Sn_2/F-TiN(111) (full F layer on the next N sites), best structure from the search, no reaction with the substrate by r²SCAN+rVV10 (remark: this method missed its lab check; rests on an intact structure that is metastable against reacting with the surface; an idealized termination) -> per-atom dissociation energy of the supported cluster into isolated adatoms 1.05 eV, energy cost of splitting off one atom as an isolated adatom 2.09 eV
2-atom Nb nucleus on a Mo(110) substrate, best structure from the search, no reaction with the substrate by RPBE (remark: the same calculation in r2SCAN+rVV10 missed its lab check) -> per-atom dissociation energy of the supported cluster into isolated adatoms 0.26 eV, energy cost of splitting off one atom as an isolated adatom 0.52 eV, energy per atom relative to the bulk metal 0.43 eV, cohesive energy per atom of the adsorbed cluster, including its bonding to the surface, vs. free atoms (positive = bound) 5.96 eV
Bi_3/Ge(100)-p(2×2), clean, asymmetric dimers, best structure from the search, no reaction with the substrate by PBEsol (remark: the same calculation in r2SCAN+rVV10 missed its lab check; may include a change of the surface itself) -> per-atom dissociation energy of the supported cluster into isolated adatoms 0.42 eV, energy cost of splitting off one atom as an isolated adatom -0.02 eV, cohesive energy per atom of the adsorbed cluster, including its bonding to the surface, vs. free atoms (positive = bound) 3.04 eV
Ru_6 on clean monoclinic WO3(001), best structure from the search, no reaction with the substrate by PBEsol (remark: the same calculation in r2SCAN+rVV10 missed its lab check) -> per-atom dissociation energy of the supported cluster into isolated adatoms 1.32 eV, energy per atom relative to the bulk metal 2.06 eV, cohesive energy per atom of the adsorbed cluster, including its bonding to the surface, vs. free atoms (positive = bound) 5.71 eV, E_4 + E_2 − E_N (adsorbed clusters, N the total number of atoms) 2.43 eV, E_3 + E_3 − E_N (adsorbed clusters, N the total number of atoms) 4.77 eV
a 3-atom Re cluster on bare GaN(10-10), lowest form found, unreacted with the surface by rev-vdW-DF2 (remark: the same calculation in r2SCAN+rVV10 missed its lab check; rests on an intact structure that is metastable against reacting with the surface) -> per-atom dissociation energy of the supported cluster into isolated adatoms 1.27 eV, energy cost of splitting off one atom as an isolated adatom 1.63 eV
a 4-atom Cu cluster on bare GaAs(110), lowest form found, unreacted with the surface by r²SCAN+rVV10 (remark: this method missed its lab check; an atom lies within the surface; the intact adatom is only metastable; rests on an intact structure that is metastable against reacting with the surface) -> per-atom dissociation energy of the supported cluster into isolated adatoms 0.68 eV
a 2-atom Al cluster on 4H-SiC(0001), with one H on each top Si atom, lowest form found, unreacted with the surface by PBEsol (remark: the same calculation in r2SCAN+rVV10 missed its lab check) -> per-atom dissociation energy of the supported cluster into isolated adatoms 0.55 eV, energy cost of splitting off one atom as an isolated adatom 1.10 eV
a 6-atom Au cluster on β-Si3N4(10-10) with 4.5 NH2 and 4.5 NH per nm², lowest form found, unreacted with the surface by r²SCAN+rVV10 (remark: this method missed its lab check; may include a change of the surface itself) -> per-atom dissociation energy of the supported cluster into isolated adatoms 1.39 eV, energy cost of splitting off one atom as an isolated adatom 2.09 eV
5-atom tantalum nucleus on the clean ZrN(100) surface, best structure from the search, no reaction with the substrate by r²SCAN+rVV10 (remark: this method missed its lab check; the program warned about an electronic state) -> per-atom dissociation energy of the supported cluster into isolated adatoms 1.72 eV, energy cost of splitting off one atom as an isolated adatom 1.62 eV, energy per atom relative to the bulk metal 1.77 eV, cohesive energy per atom of the adsorbed cluster, including its bonding to the surface, vs. free atoms (positive = bound) 6.54 eV, E_3 + E_2 − E_N (adsorbed clusters, N the total number of atoms) 2.89 eV
4-atom Re nucleus on a Cu(100) substrate, best structure from the search, no reaction with the substrate by r²SCAN+rVV10 (remark: this method missed its lab check) -> per-atom dissociation energy of the supported cluster into isolated adatoms 2.20 eV, energy cost of splitting off one atom as an isolated adatom 4.19 eV, energy per atom relative to the bulk metal 2.20 eV, cohesive energy per atom of the adsorbed cluster, including its bonding to the surface, vs. free atoms (positive = bound) 5.76 eV, E_2 + E_2 − E_N (adsorbed clusters, N the total number of atoms) 3.78 eV
a 5-atom Au cluster on W(110), with half a layer of O in threefold hollows (2×1), lowest form found, unreacted with the surface by r²SCAN+rVV10 (remark: this method missed its lab check; a larger cell may hold a lower, longer shape) -> per-atom dissociation energy of the supported cluster into isolated adatoms -0.08 eV, energy cost of splitting off one atom as an isolated adatom -0.34 eV, energy per atom relative to the bulk metal 0.41 eV, cohesive energy per atom of the adsorbed cluster, including its bonding to the surface, vs. free atoms (positive = bound) 3.41 eV, E_3 + E_2 − E_N (adsorbed clusters, N the total number of atoms) -1.01 eV
2-atom rhodium nucleus on the clean RuAl(110) surface, best structure from the search, no reaction with the substrate by r²SCAN+rVV10 (remark: this method missed its lab check; the program warned about an electronic state; the slab's magnetism may be an artefact) -> per-atom dissociation energy of the supported cluster into isolated adatoms 0.09 eV, energy cost of splitting off one atom as an isolated adatom 0.17 eV
Ir cluster of 5 atoms on the hydroxylated α-Al2O3(0001) surface, with 15.3 bridging OH per nm², best structure from the search, no reaction with the substrate by r²SCAN+rVV10 (remark: this method missed its lab check; the intact adatom is only metastable) -> per-atom dissociation energy of the supported cluster into isolated adatoms 2.79 eV, energy cost of splitting off one atom as an isolated adatom 3.31 eV
5-atom Nb cluster on CH3-covered Si(111) with full coverage of one CH3 on each top-layer Si atom, best structure from the search, no reaction with the substrate by rev-vdW-DF2 (remark: the same calculation in r2SCAN+rVV10 missed its lab check; an atom lies within the surface; may include a change of the surface itself; includes the cost of raising sunken adatoms to the surface; rests on an intact structure that is metastable against reacting with the surface; a cluster changed between flat and heaped in this method; the flat form isn't level) -> per-atom dissociation energy of the supported cluster into isolated adatoms 1.07 eV, energy cost of splitting off one atom as an isolated adatom 2.29 eV
a 6-atom Al cluster on monolayer 1T-HfS2, lowest form found, unreacted with the surface by PBEsol (remark: the same calculation in r2SCAN+rVV10 missed its lab check; a larger cell may hold a lower, longer shape) -> per-atom dissociation energy of the supported cluster into isolated adatoms -0.05 eV, energy cost of splitting off one atom as an isolated adatom -0.02 eV, energy per atom relative to the bulk metal 1.01 eV, cohesive energy per atom of the adsorbed cluster, including its bonding to the surface, vs. free atoms (positive = bound) 2.80 eV, E_4 + E_2 − E_N (adsorbed clusters, N the total number of atoms) -0.32 eV, E_3 + E_3 − E_N (adsorbed clusters, N the total number of atoms) -0.13 eV
2-atom aluminum cluster supported on clean CoSi2(111) with Si-Co-Si trilayer termination, best structure from the search, no reaction with the substrate by RPBE (remark: the same calculation in r2SCAN+rVV10 missed its lab check) -> per-atom dissociation energy of the supported cluster into isolated adatoms -0.58 eV, energy cost of splitting off one atom as an isolated adatom -1.16 eV, energy per atom relative to the bulk metal -0.07 eV, cohesive energy per atom of the adsorbed cluster, including its bonding to the surface, vs. free atoms (positive = bound) 3.23 eV
3-atom antimony nucleus on the clean RuO2(110) surface, best structure from the search, no reaction with the substrate by r²SCAN+rVV10 (remark: this method missed its lab check; the slab's magnetism may be an artefact) -> per-atom dissociation energy of the supported cluster into isolated adatoms 0.38 eV, energy cost of splitting off one atom as an isolated adatom 0.40 eV, cohesive energy per atom of the adsorbed cluster, including its bonding to the surface, vs. free atoms (positive = bound) 3.27 eV
2-atom niobium nucleus on the clean TaC(100) surface, best structure from the search, no reaction with the substrate by PBEsol (remark: the same calculation in r2SCAN+rVV10 missed its lab check) -> per-atom dissociation energy of the supported cluster into isolated adatoms 1.13 eV, energy cost of splitting off one atom as an isolated adatom 2.25 eV, energy per atom relative to the bulk metal 1.49 eV
Mg_2 adsorbed on the (2×2) O(hcp)/Ru(0001) surface at 0.25 ML O coverage, best structure from the search, no reaction with the substrate by r²SCAN+rVV10 (remark: this method missed its lab check; rests on an intact structure that is metastable against reacting with the surface; the slab's magnetism may be an artefact) -> per-atom dissociation energy of the supported cluster into isolated adatoms 0.06 eV, energy cost of splitting off one atom as an isolated adatom 0.12 eV, energy per atom relative to the bulk metal -0.76 eV, cohesive energy per atom of the adsorbed cluster, including its bonding to the surface, vs. free atoms (positive = bound) 2.57 eV
3-atom rhodium nucleus on the clean InP(110) surface, best structure found, including reacted configurations by r²SCAN+rVV10 (remark: this method missed its lab check; an atom lies within the surface; it reacts with the surface, and a lower structure may well be missing) -> per-atom dissociation energy of the supported cluster into isolated adatoms 0.73 eV, energy per atom relative to the bulk metal 0.25 eV
a 3-atom Ru cluster on hydroxylated monoclinic HfO2(-111), with 2.3 terminal OH and 2.3 bridging OH per nm², lowest form found, unreacted with the surface by r²SCAN+rVV10 (remark: this method missed its lab check; the intact adatom is only metastable; rests on an intact structure that is metastable against reacting with the surface) -> per-atom dissociation energy of the supported cluster into isolated adatoms 0.79 eV, energy cost of splitting off one atom as an isolated adatom 1.75 eV
3-atom titanium nucleus on the surface of monolayer MoS2, best structure from the search, no reaction with the substrate by rev-vdW-DF2 (remark: the same calculation in r2SCAN+rVV10 missed its lab check; the intact adatom is only metastable; rests on an intact structure that is metastable against reacting with the surface) -> per-atom dissociation energy of the supported cluster into isolated adatoms 1.26 eV, energy cost of splitting off one atom as an isolated adatom 2.73 eV
Co_3 on clean bixbyite In2O3(111), best structure found, including reacted configurations by rev-vdW-DF2 (remark: the same calculation in r2SCAN+rVV10 missed its lab check; it reacts with the surface, and a lower structure may well be missing; its magnetic state differs between methods) -> per-atom dissociation energy of the supported cluster into isolated adatoms 0.33 eV, energy per atom relative to the bulk metal 1.19 eV, cohesive energy per atom of the adsorbed cluster, including its bonding to the surface, vs. free atoms (positive = bound) 3.98 eV
6-atom niobium nucleus on the clean MgO(100) surface, best structure from the search, no reaction with the substrate by rev-vdW-DF2 (remark: the same calculation in r2SCAN+rVV10 missed its lab check) -> per-atom dissociation energy of the supported cluster into isolated adatoms 3.37 eV, energy cost of splitting off one atom as an isolated adatom 4.37 eV, energy per atom relative to the bulk metal 2.32 eV, E_4 + E_2 − E_N (adsorbed clusters, N the total number of atoms) 3.67 eV, E_3 + E_3 − E_N (adsorbed clusters, N the total number of atoms) 5.55 eV
3-atom manganese nucleus on the clean TiC(100) surface, best structure from the search, no reaction with the substrate by r²SCAN+rVV10 (remark: this method missed its lab check) -> per-atom dissociation energy of the supported cluster into isolated adatoms 0.67 eV, energy cost of splitting off one atom as an isolated adatom 1.00 eV, cohesive energy per atom of the adsorbed cluster, including its bonding to the surface, vs. free atoms (positive = bound) 2.64 eV
Bi cluster with 3 atoms on θ-TaN(0001), the next N sites being fully occupied by NH, best structure from the search, no reaction with the substrate by PBEsol (remark: the same calculation in r2SCAN+rVV10 missed its lab check; the intact adatom is only metastable; an idealized termination) -> per-atom dissociation energy of the supported cluster into isolated adatoms 1.24 eV, energy cost of splitting off one atom as an isolated adatom 1.91 eV
a 4-atom Pd cluster on monolayer MoSe2, lowest form found, unreacted with the surface by HSE06+D3(BJ)//r²SCAN+rVV10 (remark: the same calculation in r2SCAN+rVV10 missed its lab check) -> per-atom dissociation energy of the supported cluster into isolated adatoms 0.15 eV, cohesive energy per atom of the adsorbed cluster, including its bonding to the surface, vs. free atoms (positive = bound) 2.36 eV, E_2 + E_2 − E_N (adsorbed clusters, N the total number of atoms) 0.49 eV
a 3-atom Mn cluster on bare tetragonal W2N(001), of the β-Mo2N type, lowest form found, including any reaction with the surface by RPBE (remark: the same calculation in r2SCAN+rVV10 missed its lab check; it reacts with the surface, and a lower structure may well be missing; the surface is metastable, as it has a lower form) -> per-atom dissociation energy of the supported cluster into isolated adatoms 0.11 eV, cohesive energy per atom of the adsorbed cluster, including its bonding to the surface, vs. free atoms (positive = bound) 3.52 eV
a 3-atom W cluster on bare Si0.5Ge0.5(100), with buckled dimers (p(2×2)), lowest form found, including any reaction with the surface by r²SCAN+rVV10 (remark: this method missed its lab check; may include a change of the surface itself; an atom lies within the surface; it reacts with the surface, and a lower structure may well be missing) -> per-atom dissociation energy of the supported cluster into isolated adatoms 1.11 eV, energy per atom relative to the bulk metal 1.62 eV, cohesive energy per atom of the adsorbed cluster, including its bonding to the surface, vs. free atoms (positive = bound) 6.73 eV
4-atom Mg cluster on bare NiSi(010), in the setting Pnma, whose b is the shortest axis, best structure from the search, no reaction with the substrate by RPBE (remark: the same calculation in r2SCAN+rVV10 missed its lab check; a larger cell may hold a lower, longer shape; the thin slab distorts; the surface is metastable, as it has a lower form) -> per-atom dissociation energy of the supported cluster into isolated adatoms -0.17 eV, energy cost of splitting off one atom as an isolated adatom -0.60 eV, energy per atom relative to the bulk metal -0.49 eV, cohesive energy per atom of the adsorbed cluster, including its bonding to the surface, vs. free atoms (positive = bound) 1.83 eV, E_2 + E_2 − E_N (adsorbed clusters, N the total number of atoms) -0.61 eV
3-atom Sb nucleus on an Ir(111) substrate, best structure from the search, no reaction with the substrate by RPBE (remark: the same calculation in r2SCAN+rVV10 missed its lab check) -> per-atom dissociation energy of the supported cluster into isolated adatoms -0.09 eV, energy cost of splitting off one atom as an isolated adatom -0.19 eV, cohesive energy per atom of the adsorbed cluster, including its bonding to the surface, vs. free atoms (positive = bound) 3.89 eV
Cu_4/α-cristobalite SiO2(101) with 4.9 single Si–OH groups per nm², best structure from the search, no reaction with the substrate by HSE06+D3(BJ)//r²SCAN+rVV10 (remark: the same calculation in r2SCAN+rVV10 missed its lab check; the intact adatom is only metastable; the flat form isn't level) -> per-atom dissociation energy of the supported cluster into isolated adatoms 1.26 eV